Computed values

GGA-PBEsol run on YAlN2 in P-4m2, no. 115 finished: direction-averaged hole mass m_h (harmonic mean) = 1.156 m0, Voigt–Reuss–Hill shear modulus = 38.05 GPa, Young's modulus (Voigt–Reuss–Hill average) = 105.1 GPa, C11 = 243.6 GPa, C12 = 68.23 GPa
GGA-PBE run on LaBiAl2O6 in R32, no. 155 finished: direction-averaged hole mass m_h (harmonic mean) = 1.859 m0
GGA-PBEsol run on LaLuO3 in P3m1, no. 156 (remark: doubtful) finished: direction-averaged hole mass m_h (harmonic mean) = 1.074 m0
GGA-PBEsol run on K2O6BrCl in R3m, +3.6% uniaxial strain along [1-100] finished: direction-averaged hole mass m_h (harmonic mean) = 2.348 m0, elastic strain energy = 1.874 meV/atom, uniaxial normal stress (compression negative) = 0.943 GPa
GGA-PBEsol run on K2Sn2Se5 in C2/c, no. 15, at 1.5 gigapascals finished: direction-averaged hole mass m_h (harmonic mean) = 0.915 m0
GGA-PBE run on Cs2MnSnTe4 in Fddd, no. 70, +3.6% [010] uniaxial strain finished: direction-averaged hole mass m_h (harmonic mean) = 0.354 m0, largest single-site spin moment (m_max) = 4.188 μB, elastic strain energy = 1.478 meV/atom, uniaxial normal stress (compression negative) = 0.310 GPa
GLLB-SC run on Li2ZnSnSe4 in I-4, no. 82 finished: direction-averaged hole mass m_h (harmonic mean) = 0.507 m0
GGA-PBE run on LaNbO4 in P-4m2, no. 115 finished: direction-averaged hole mass m_h (harmonic mean) = 6.487 m0
AM05 run on TiO2 in P3221, no. 154, under biaxial strain of +1.5% in the (0001) plane (remark: doubtful) finished: direction-averaged hole mass m_h (harmonic mean) = 1.552 m0 [measured: unstrained TiO2 (anatase, I41/amd): hole mass = 0.8 m_e]
GLLB-SC run on tausonite (SrTiO3), under biaxial strain of -3% in the (111) plane finished: direction-averaged hole mass m_h (harmonic mean) = 1.403 m0
r2SCAN+D3(BJ) run on MgSn5O6 in Pm, no. 6, at 2.5 gigapascals finished: direction-averaged hole mass m_h (harmonic mean) = 0.774 m0
GGA-PBE run on SrCa2F6 in P-3m1, no. 164 finished: direction-averaged hole mass m_h (harmonic mean) = 2.626 m0
vdW-DF-cx run on GeBi2Sb2Te7 in P3m1, no. 156 (remark: doubtful: the gap is so narrow that the bands may be inverted) finished: direction-averaged hole mass m_h (harmonic mean) = 0.070 m0
MS2 run on InB3N3As in Pmm2, no. 25 (remark: doubtful) finished: direction-averaged hole mass m_h (harmonic mean) = 0.510 m0
r²SCAN run on Cd5ZnS3Se3 in P3m1 finished: direction-averaged hole mass m_h (harmonic mean) = 0.380 m0, Voigt–Reuss–Hill shear modulus = 17.53 GPa, Young's modulus (Voigt–Reuss–Hill average) = 47.75 GPa, C11 = 85.31 GPa, C12 = 44.46 GPa
PW91 run on InScSi2O7 in C2, no. 5 finished: direction-averaged hole mass m_h (harmonic mean) = 2.314 m0
GGA-PBE run on InGa5P3As3 in P3m1, at 3 GPa finished: direction-averaged hole mass m_h (harmonic mean) = 0.139 m0
GLLB-SC run on t-Se finished: direction-averaged hole mass m_h (harmonic mean) = 0.411 m0 [measured: hole mass = 1.4 m_e (trigonal, density-of-states)]
GGA-PBE run on KNaAgI3 in Pmm2, no. 25 finished: direction-averaged hole mass m_h (harmonic mean) = 1.371 m0
GGA-PBEsol run on ScInN2 in P4/mmm, no. 123 finished: direction-averaged hole mass m_h (harmonic mean) = 0.508 m0, Voigt–Reuss–Hill shear modulus = 121.1 GPa, Young's modulus (Voigt–Reuss–Hill average) = 300.8 GPa, C11 = 383.3 GPa, C12 = 82.34 GPa
PBE+U run on Ba3Ti2SnO9 in Cmmm finished: direction-averaged hole mass m_h (harmonic mean) = 1.129 m0
GGA-PBE run on InLuO3 in R32, no. 155 (remark: doubtful) finished: direction-averaged hole mass m_h (harmonic mean) = 1.761 m0
r²SCAN run on SnZnO2 in P4mm, no. 99 (remark: doubtful) finished: direction-averaged hole mass m_h (harmonic mean) = 1.113 m0
GGA-PBEsol run on CsPbClI2 in Pmmm, no. 47 finished: direction-averaged hole mass m_h (harmonic mean) = 0.440 m0